Calculated properties

Compound, Symmetry, Functional, Calculated Eg [eV]
CsCe(SeO4)2, P-3, hybrid DFT (HSE06), 3.97
CoGa2IrO8, Cmmm, hybrid DFT (HSE06), 0.77
K3TlMn2Br8, P-3m1, hybrid DFT (HSE06), 4.45
BaPdPuSe3, Cmcm, hybrid DFT (HSE06), 0.00